ωB97M-V/SMD//B3LYP-D4 with no outer waters predicts that aqueous-phase HCO3⁻ (singlet, protonated at O; ligand, in any protonation state: carbonate) has an intrinsic atomic orbital charge on the most negative donor atom of -0.80 e and an intrinsic atomic orbital charge on the most positive H of 0.414 e.
ωB97M-V/SMD//B3LYP-D4 with no outer waters gives C3H4NS⁺(aq) (singlet; ligand, in any protonation state: thiazole) an intrinsic atomic orbital charge on the most negative donor atom of -0.27 e and an intrinsic atomic orbital charge on the most positive H of 0.403 e.
ωB97M-V/SMD//B3LYP-D4 with no outer waters predicts that aqueous C4H15N3²⁺ (singlet, protonated at amine N ×2; ligand, in any protonation state: diethylenetriamine) has an intrinsic atomic orbital charge on the most negative donor atom of -0.55 e and an intrinsic atomic orbital charge on the most positive H of 0.392 e.
ωB97M-V/SMD//B3LYP-D4 with no outer waters predicts that aqueous-phase CN⁻ (singlet; ligand, in any protonation state: cyanide) has an intrinsic atomic orbital charge on the most negative donor atom of -0.61 e.
ωB97M-V/SMD//B3LYP-D4 with no outer waters gives aqueous HP2O7³⁻ (singlet, protonated at phosphoryl O; ligand, in any protonation state: pyrophosphate) an intrinsic atomic orbital charge on the most negative donor atom of -1.21 e and an intrinsic atomic orbital charge on the most positive H of 0.421 e.
ωB97M-V/SMD//B3LYP-D4 with no outer waters gives C7H6O3 dissolved in water (singlet, protonated at carboxyl O and phenolic O; ligand, in any protonation state: salicylate) an intrinsic atomic orbital charge on the most negative donor atom of -0.59 e and an intrinsic atomic orbital charge on the most positive H of 0.435 e.
ωB97M-V/SMD//B3LYP-D4 with no outer waters gives C2H8NO⁺(aq) (singlet, protonated at alcohol O and amine N; ligand, in any protonation state: ethanolamine) an intrinsic atomic orbital charge on the most negative donor atom of -0.66 e and an intrinsic atomic orbital charge on the most positive H of 0.414 e.
ωB97M-V/SMD//B3LYP-D4 with no outer waters gives aqueous-phase C3H3N2⁻ (singlet; ligand, in any protonation state: pyrazole) an intrinsic atomic orbital charge on the most negative donor atom of -0.42 e.